{"compound": "Ta2WV3C6", "space_group": "P-1", "system": "Cr substituting for V (site 2 of 2), 1 in 6", "method": "DFT (PBEsol)", "lattice parameter a [Å]": 3.034, "unit cell dimension b [Å]": 5.192, "unit cell dimension c [Å]": 7.988, "mean dopant-site bond length (CN = 6) [Å]": 2.101, "per-atom volume change ΔV/V0 [%]": -0.218}
{"compound": "auricupride (AuCu3)", "system": "Y(Au), 1 of 8 replaced", "method": "r2SCAN meta-GGA", "lattice parameter a [Å]": 3.765, "mean dopant-site bond length (CN = 12) [Å]": 2.733, "per-atom volume change ΔV/V0 [%]": 2.283}
{"compound": "Nb3Rh intermetallic", "space_group": "P4/mmm, No. 123", "method": "r2SCAN meta-GGA", "lattice parameter a [Å]": 4.531, "unit cell dimension c [Å]": 3.273}
{"compound": "HfZrTi2Nb4Ge4", "space_group": "Amm2, No. 38", "method": "r2SCAN meta-GGA", "remark": "doubtful: the k-mesh, or the interpolation on it, may be too coarse", "lattice parameter a [Å]": 5.389, "unit cell dimension b [Å]": 5.400}
{"compound": "Cd4Zn4Se7Te", "space_group": "Pm, No. 6", "system": "Al(Zn) (site 4 of 4), 1 of 8 replaced", "method": "r2SCAN meta-GGA", "lattice parameter a [Å]": 7.310, "unit cell dimension b [Å]": 4.234, "unit cell dimension c [Å]": 14.06, "mean dopant-site bond length (CN = 4) [Å]": 2.475, "per-atom volume change ΔV/V0 [%]": 1.324}
{"compound": "RuIr2Co intermetallic", "space_group": "I-4m2, No. 119", "system": "Ag(Ir) (site 1 of 2), 1 of 16 replaced", "method": "DFT (PBEsol)", "remark": "doubtful", "lattice parameter a [Å]": 3.721, "unit cell dimension c [Å]": 7.515, "mean dopant-site bond length (CN = 12) [Å]": 2.687, "per-atom volume change ΔV/V0 [%]": 0.600}
{"compound": "RbGaHf2O6 (rubidium gallium hafnium oxide)", "space_group": "P4/mmm, No. 123", "method": "r2SCAN meta-GGA", "lattice parameter a [Å]": 5.970, "unit cell dimension c [Å]": 4.044}
{"compound": "Nb2TiC3", "space_group": "C2/m", "method": "r2SCAN meta-GGA", "lattice parameter a [Å]": 5.431, "unit cell dimension b [Å]": 9.407, "unit cell dimension c [Å]": 5.429, "calculated density [g/cc]": 6.851, "average nearest-neighbor distance [Å]": 2.200, "angle β between the conventional lattice vectors a and c [deg]": 109.5}